One Ar atom in a-MgSiO3 (at one cell's lowest site, centred 2.47 Å from the nearest atom of the undisturbed glass, closest contact Ar to O 2.74 Å) was studied in r2SCAN+rVV10 (remark: not checked against measurements; a learned potential made the glass; bonds of the glass change), where its insertion energy (from the gas phase, negative when bound) equals 0.41 eV and its ZPE correction to the solution energy equals 0.03 eV.

Within PBEsol on r2SCAN geometries, niobium in an interstitial position (Nb_i) in molybdenum mononitride (space group Pnma) (remark: not checked against measurements; the perfect host can distort, which makes this less sure; it pushes an atom of Mo off its site) is found to have a heat of solution of Nb from bulk niobium of 7.13 eV.

Within r2SCAN, Co_i in amorphous Ge2As3Se5 (charge +2, Fermi level at mid-gap, mean over cells' lowest sites) (remark: not checked against measurements; a learned potential made the glass; the guest binds to a flaw of the glass in some cells) is found to have an insertion energy relative to bulk Co of 0.83 eV and a solution energy with a gas-phase Co atom as reference of -3.79 eV.

Within RPBE on r2SCAN geometries, Hf on Al's site in AuAl2 (space group Fm-3m) (remark: not checked against measurements) is found to have a dissolution energy of Hf with elemental bulk Hf and Al as reference states of 0.68 eV.

Within PBEsol on r2SCAN geometries, tin in an interstitial position (Sn_i) in titanium diboride (space group P6/mmm) (remark: not checked against measurements; may not be converged with the cell's size; it pushes an atom of B off its site) is found to have a heat of solution of Sn from bulk tin of 13.67 eV.

Os on Ti's site in TiSi2 (space group Fddd) (rich limits set by the pure elements or spontaneous vacancies, ignoring other compounds) was studied in PBEsol on r2SCAN geometries (remark: not checked against measurements), where its defect formation energy of dissolved Os, Ti-rich chemical potentials, bulk Os reference equals 0.76 eV and its defect formation energy of dissolved Os, Si-rich chemical potentials, bulk Os reference equals -1.25 eV.

Interstitial O in ZrSi2 (space group Cmcm) (most stable site, O next to 1 Si and 1 Zr, O taken from H2O with release of H2) was studied in r2SCAN (remark: not checked against measurements), where its energy of solution ΔE_sol (ZPE not included) equals 1.03 eV and its ZPE-corrected solution energy equals 0.81 eV.

Within DD-PBE0 on r2SCAN geometries, Rh_i in amorphous Sc2O3 (charge -1, Fermi level at mid-gap, mean over cells' lowest sites) (remark: not checked against measurements; a learned potential made the glass; the glass settled further in some cells) is found to have a solution energy with a gas-phase Rh atom as reference of -1.22 eV.

an isolated Ge atom dissolved interstitially in an amorphous Si-rich SiN:H dielectric (H atomic fraction 13%) (charge +2, Fermi level at mid-gap, mean over cells' lowest sites) was studied in r2SCAN+rVV10 on r2SCAN geometries (remark: not checked against measurements; the glass is a bond-switching model), where its insertion energy relative to bulk Ge equals 3.31 eV and its solution energy with a gas-phase Ge atom as reference equals -0.75 eV.

Within r2SCAN, beryllium substituting for carbon (BeC) in tantalum monocarbide (space group Fm-3m) (rich limits set by the pure elements or spontaneous vacancies, ignoring other compounds) (remark: not checked against measurements) is found to have a defect formation energy of dissolved Be, Ta-rich chemical potentials, bulk Be reference of 1.33 eV and a defect formation energy of dissolved Be, C-rich chemical potentials, bulk Be reference of 1.96 eV.

Within r2SCAN, calcium substituting for niobium (CaNb) in niobium trialuminide (space group I4/mmm) (remark: not checked against measurements) is found to have a dissolution energy of Ca with elemental bulk Ca and Nb as reference states of 2.82 eV.

Interstitial Ga in Ti3SiC2 (space group P63/mmc) was studied in PBEsol on r2SCAN geometries (remark: not checked against measurements; it pushes an atom of Si off its site), where its heat of solution of Ga from bulk gallium equals 1.10 eV.

Within r2SCAN on r2SCAN+rVV10 geometries, one N2 molecule in amorphous Hf2Si2O5N2 (at one cell's lowest site, centred 2.39 Å from the nearest atom of the undisturbed glass, closest contact N to Hf 2.45 Å) (remark: not checked against measurements; a learned potential made the glass) is found to have an insertion energy (from the gas phase, negative when bound) of 0.33 eV.

Within r2SCAN, bismuth substituting for carbon (BiC) in titanium monocarbide (space group Fm-3m) (remark: not checked against measurements) is found to have a heat of solution of bismuth (references: bulk Bi, diamond-phase carbon) of 8.35 eV.

Within r2SCAN, bismuth substituting for nickel (BiNi) in Al3Ni2 (space group P-3m1) (remark: not checked against measurements) is found to have a dissolution energy of Bi with elemental bulk Bi and Ni as reference states of 4.76 eV.

Within optB86b-vdW on r2SCAN geometries, Si on Al's site in ScAl (space group Pm-3m) (rich limits set by the pure elements or spontaneous vacancies, ignoring other compounds) (remark: not checked against measurements) is found to have a defect formation energy of dissolved Si, Sc-rich chemical potentials, bulk Si reference of -0.98 eV and a defect formation energy of dissolved Si, Al-rich chemical potentials, bulk Si reference of -0.02 eV.

Within optB86b-vdW on r2SCAN geometries, bismuth substituting for silicon (BiSi) in molybdenum disilicide (space group I4/mmm) (rich limits set by the pure elements or spontaneous vacancies, ignoring other compounds) (remark: not checked against measurements; may not be converged with the cell's size) is found to have a defect formation energy of dissolved Bi, Mo-rich chemical potentials, bulk Bi reference of 3.09 eV and a defect formation energy of dissolved Bi, Si-rich chemical potentials, bulk Bi reference of 3.78 eV.

Within RPBE on r2SCAN geometries, rhodium substituting for nitrogen (RhN) in titanium mononitride (space group Fm-3m) (remark: not checked against measurements) is found to have an E_sol(Rh) vs. bulk Rh and N2 of 6.02 eV.

Within RPBE on r2SCAN geometries, Bi_i in amorphous Ru70Ta30 (relaxed from the largest voids, mean over sites) (remark: not checked against measurements; a learned potential made the glass) is found to have an insertion energy relative to bulk Bi of 1.76 eV and an E_sol(TS) of the lowest-barrier hop, ref. bulk Bi of 3.31 eV.

Within r2SCAN+rVV10 on rescaled r2SCAN geometries, sulfur in an interstitial position (S_i) in cobalt monosilicide (space group P213) (most stable site, S taken from H2S with release of H2) (remark: not checked against measurements; the small cell strains the interstitial, raising its energy) is found to have an energy of solution ΔE_sol (ZPE not included) of 7.13 eV and a dissolution energy with r2SCAN zero-point correction of 7.08 eV.

Iridium in an interstitial position (Ir_i) in niobium(IV) carbide (space group Fm-3m) was studied in PBEsol on r2SCAN geometries (remark: not checked against measurements; the ideal crystal is unstable in this method; it pushes an atom of C off its site), where its heat of solution of Ir from bulk iridium equals 7.88 eV.

Silver substituting for carbon (Ag_C) in vanadium aluminum carbide (space group P63/mmc) was studied in RPBE on r2SCAN geometries (remark: not checked against measurements), where its heat of solution of silver (references: bulk Ag, diamond-phase carbon) equals 7.68 eV.

Mo on Si's site in NiSi2 (space group Fm-3m) (rich limits set by the pure elements or spontaneous vacancies, ignoring other compounds) was studied in r2SCAN (remark: not checked against measurements), where its defect formation energy of dissolved Mo, Ni-rich chemical potentials, bulk Mo reference equals 0.95 eV and its defect formation energy of dissolved Mo, Si-rich chemical potentials, bulk Mo reference equals 1.12 eV.

One H2O molecule in a-GeO2 (at one cell's lowest site, centred 2.51 Å from the nearest atom of the undisturbed glass, closest contact H to O 1.62 Å) was studied in rev-vdW-DF2 on r2SCAN+rVV10 geometries (remark: not checked against measurements; a learned potential made the glass), where its insertion energy (from the gas phase, negative when bound) equals -0.89 eV.

an extra Zn atom in amorphous SiOCN with 11% H (charge 0, mean over cells' lowest sites) was studied in PBEsol on r2SCAN geometries (remark: not checked against measurements; the glass is a bond-switching model), where its insertion energy relative to bulk Zn equals 0.68 eV and its solution energy with a gas-phase Zn atom as reference equals -0.90 eV.

Nitrogen in an interstitial position (N_i) in trimolybdenum silicide (space group Pm-3n) (most stable site, N next to 1 Si and 2 Mo, N taken from N2 gas) was studied in RPBE on rescaled r2SCAN geometries (remark: not checked against measurements), where its energy of solution ΔE_sol (ZPE not included) equals 2.60 eV and its dissolution energy with r2SCAN zero-point correction equals 2.64 eV.

Within r2SCAN, Cl trapped at a vacancy of Hf in HfB2 (space group P6/mmm) (Cl next to 4 B and 2 Hf, including the vacancy's formation, Cl taken from HCl with release of H2, removed Hf referred to the pure element) (remark: not checked against measurements) is found to have an energy of solution ΔE_sol (ZPE not included) of 10.40 eV and a ZPE-corrected solution energy of 10.41 eV.

Gallium substituting for boron (GaB) in tantalum diboride (space group P6/mmm) was studied in optB86b-vdW on r2SCAN geometries (remark: not checked against measurements), where its dissolution energy of Ga with elemental bulk Ga and B as reference states equals 3.89 eV.

Au_i in amorphous Ru50Ti50 (relaxed from the largest voids, mean over sites) was studied in RPBE on r2SCAN geometries (remark: not checked against measurements; a learned potential made the glass), where its insertion energy relative to bulk Au equals 0.06 eV.

Within r2SCAN+rVV10 on rescaled r2SCAN geometries, S trapped at a vacancy of Al in Ru2Al3 (space group I4/mmm) (the lowest of the inequivalent Al sites, S next to 4 Ru and 5 Al, including the vacancy's formation, S taken from H2S with release of H2, removed Al referred to the pure element) (remark: not checked against measurements) is found to have an energy of solution ΔE_sol (ZPE not included) of 0.85 eV and a dissolution energy with r2SCAN zero-point correction of 0.77 eV.

Within rev-vdW-DF2 on r2SCAN+rVV10 geometries, one N2 molecule in a-Sc2O3 (at one cell's lowest site, centred 0.87 Å from the nearest atom of the undisturbed glass, closest contact N to Sc 2.30 Å) (remark: not checked against measurements; a learned potential made the glass; bonds of the glass change; for the intact gas, which may also react with the glass) is found to have an insertion energy (from the gas phase, negative when bound) of 1.95 eV.

In_i in amorphous Zr41Si11N48 (relaxed from the largest voids, mean over sites) was studied in RPBE on r2SCAN geometries (remark: not checked against measurements; a learned potential made the glass; the glass settled further at some sites), where its insertion energy relative to bulk In equals 1.66 eV.